First-principles data

Formula, Theory, Remark, "d(Al_ads–Ni_surf), shortest [angstrom]", Shortest bond from adsorbate Al to surface Al [angstrom], "d(I_ads–Al_surf), shortest [angstrom]", "d(I_ads–Ni_surf), shortest [angstrom]", Longest carbon-carbon bond length in the adsorbate [angstrom], Al-C bond length of the adsorbed species [angstrom]
Al(CH2CHCH2)I2 adsorbed on the Al/Ni-terminated NiAl(110) surface, rev-vdW-DF2, "a bond is so stretched that an adsorbate may be little more than its pieces; some starts fell apart, so it may be short-lived", 2.33, 2.87, 2.96, 2.72, 1.47, 2.03